Computed values

Crystal  Symmetry  Case  Method  avg. lattice thermal conductivity (LTC) at 300 K with the r2SCAN meta-GGA [W m-1 K-1]  Lattice contribution to the thermal conductivity along the least conducting axis at 300 K, calculated by solving the BTE with the r²SCAN functional [W m-1 K-1]  r2SCAN Boltzmann-transport lattice thermal conductivity anisotropy (highest/lowest direction) at 300 K  r2SCAN BTE mode-averaged phonon linewidth normalized by frequency at 300 K [%]  Fractional contribution of intermode tunnelling to κph at T = 300 K from the phonon Boltzmann equation in r2SCAN [%]
monoclinic As3In5S3  Cm, No. 8  temperature: 300  Boltzmann equation in r2SCAN  6.65  5.72  1.27  1.28  1.12